[r²SCAN] diffusion of the N self-interstitial along the Σ7 (21-30) twin boundary in WC-type TaN (remark: not checked against measurements): [0001] migration barrier = 1.36 eV, [4-510] migration barrier = 3.71 eV, excess migration barrier over bulk for the easiest direction = -1.34 eV, migration barrier in the easiest direction minus the bulk's, plus the segregation energy = -7.04 eV
[optB86b-vdW] a bilayer of SnSSe (S-Sn-Se from the bottom) sliding from AbC AcB to AbC BaC stacking, sites lettered from the bottom, anions in capitals (remark: not checked against measurements): in-plane lattice parameter a constrained to the monolayer value = 3.751 Å, change in the electrostatic potential jump, upper minus lower vacuum = -67.4 mV, switchable 2D polarization (half the absolute change in out-of-plane dipole moment per unit area) = 0.298 pC/m
[ωB97M-V with measured sublimation enthalpies] WBr5 + Zn(C2H5)2 reaction WBr5(g) + 5 Zn(C2H5)2(g) → W(s) + 5 Zn(C2H5)Br(g) + 5 C2H4(g) + 5/2 H2(g) (remark: this method missed its lab check): ΔH_298K for the reaction = -2.15 eV
[LAK on r2SCAN geometries] amorphous indium-zinc oxide (5:1 In:Zn), O atom (bonded to 3 In and 1 Zn; 2.17 Å from the defect) at an O vacancy holding two H (charge +2; as one H on metal and a hydroxyl; the missing O was bonded to 3 In; nearest metals In at 2.0 Å, In at 2.1 Å, In at 2.3 Å, Zn at 3.4 Å and In at 3.6 Å) (remark: such values missed their lab check; a learned potential made the glass): ¹⁷O quadrupolar coupling constant C_Q = 1.94 MHz
[RPBE//r2SCAN+rVV10] bare wurtzite ZnO(10-10), ligand transfer O* + POCl3 → O-POCl2* + Cl*, which hands Cl to a top Zn atom (originally bonded to 3 O), 1.34 nm² cell (remark: not checked against measurements): intrinsic activation energy (relative to the adsorbed reactant) = 0.44 eV, energy of the transition state relative to the isolated reactants = 0.39 eV, energy barrier for the back reaction = 2.40 eV
[ωB97X-D3(BJ)] the gas-phase protolysis WCl6 + H2O2 → W(OOH)Cl5 + HCl: length of the newly formed W–O bond in the first product = 1.84 Å, Mayer bond order of the first product's new tungsten–oxygen bond = 1.39, q_W (Hirshfeld, product 1) = 0.60 e, interatomic distance R(H-Cl) of the newly created bond in the second product = 1.28 Å, Mayer bond order (MBO) of the newly formed H–Cl bond in the second product = 0.99
[rev-vdW-DF2] reaction MoCp(CO)2(NO)* + O* → Mo(cyclo[CCHCHCHCH])(CO)2(NO)* + OH* on Mo(110) precovered with 11.4 O per nm², slab area 1.75 × 10⁻¹⁴ cm² per cell (remark: this method missed its lab check on clean surfaces' barriers; the layer rearranges into a higher form than its reference, and a lower one may exist; the layer rearranges into a lower form than its reference; the layer has a lower arrangement that the search missed): ΔE‡ from the separately adsorbed reactants = 2.19 eV
[r2SCAN+rVV10//rev-vdW-DF2] CH3CH2I* → CH3CHI* + H* on Ir(111) with 1.9 hfac ligands per nm² preadsorbed, 1.61 nm² cell, hfac: hexafluoroacetylacetonate (remark: the same calculation in rev-vdW-DF2 missed its lab check on clean surfaces' barriers; the clean surface's cell may differ in width): E_TS(covered) − E_TS(clean), both relative to the gas phase = -0.24 eV